Calculated properties

Formula & Symmetry & Case & Functional & Remark & Result \\
\hline
SrAg2GeS4 & I222 & - & PBEsol & doubtful: the gap is so narrow that the bands may be inverted & mean electron effective mass 0.24 m_e \\
BaRhCl6 & R-3m & - & AM05+SOC & - & net magnetic moment 0.03 μB/atom \\
BaMgTe2 & R-3m & - & PBEsol & - & bulk modulus 40 GPa \\
Ni2AgCuIn2 & P3m1 & -2% biaxial strain in the (11-20) plane & r2SCAN & - & lattice constant a 4.312 Å; lattice constant c 5.394 Å; density 9.718 g/cm³; mean distance to the nearest neighbour 2.575 Å; shortest distance from Cu to its first shell of neighbours 2.536 Å; longest distance from Cu to its first shell of neighbours 3.207 Å \\
In4GaSb3As2 & R3m & - & HSE06 & - & calculated band gap 0.00 eV \\
Mg3ZnSe4 & P-43m & - & PET-OMAD-S (machine-learned potential) & - & formation energy -1.07 eV/atom \\
MgInGaTe4 & I-4 & - & PET-OMat-S (machine-learned potential) & - & elastic constant C44 17.65 GPa; Poisson's ratio (Hill average) 0.255; longitudinal speed of sound in a polycrystal 2.838 km/s; transverse speed of sound in a polycrystal 1.628 km/s; elastic Debye temperature 164.8 K \\
As2TlO4F & C2/m & - & LDA & - & calculated band gap 1.09 eV \\